Calculated properties

an O vacancy with added N near the interface of amorphous La2O3 on amorphous SiO2, 1.8 Å into the amorphous La2O3 from interface 1 by HISS (remark: one site in one model; a metastable level in HSE06; the same calculation in HSE06 missed its lab check) -> transition level above valence band of amorphous La2O3 (0/-1) 2.66 eV